crystal	symmetry	case	functional	relaxation volume V<sub>rel</sub> calculated with a supercell of 216 lattice sites [Å3]	distance from the point-defect atom to the closest gold atom [Å]	net atomic charge of the Ir defect atom from Bader analysis [e]
cubic Au (gold)	Fm-3m, cubic	iridium on a lattice site (Ir<sub>Au</sub>)	r²SCAN	-4.0	2.88	0.00